1. Nb8Ni2SnSi (P422), +2.25% biaxial strain in the (110) plane: DFT-PBEsol D(E) averaged from about 0.4 eV below to about 0.4 eV above E_F 0.942 states/eV per atom, strain energy 16.07 meV atom⁻¹, average in-plane stress (tensile positive) 6.920 GPa
2. Fe5Co6Pt2Cu (P4mm): DFT (r2SCAN) D(E) averaged from about 0.4 eV below to about 0.4 eV above E_F 0.479 states/eV per atom, spin polarization around the Fermi energy -47.37 %, maximum atom-resolved spin moment 3.004 Bohr magnetons
3. Zr4Hf3N7 (C2/m): DFT-PBEsol D(E) averaged from about 0.4 eV below to about 0.4 eV above E_F 0.296 states/eV per atom
4. Lu2Ni3Si5 (Ibam): revPBE D(E) averaged from about 0.4 eV below to about 0.4 eV above E_F 0.282 states/eV per atom
5. Hf3CN2 (Fmmm): DFT (r2SCAN) D(E) averaged from about 0.4 eV below to about 0.4 eV above E_F 0.212 states/eV per atom
6. epsilon-AuSn2, +1.5% biaxial strain in the (001) plane: DFT-PBE D(E) averaged from about 0.4 eV below to about 0.4 eV above E_F 0.398 states/eV per atom, strain energy 3.491 meV atom⁻¹, average in-plane stress (tensile positive) 1.550 GPa
7. Pd2Ni3 (C2/m), spins alternating (010) planes: DFT (r2SCAN) (remark: doubtful) D(E) averaged from about 0.4 eV below to about 0.4 eV above E_F 1.148 states/eV per atom
8. Si7C6Ge (R3m), at 6 GPa: rev-vdW-DF2 D(E) averaged from about 0.4 eV below to about 0.4 eV above E_F 0.123 states/eV per atom